Simulation summary

HfSe2, sheet by MACE-MPA-0 (machine-learned potential) => lowest ω_opt(Γ) (< 0 if imaginary) 111.8 cm⁻¹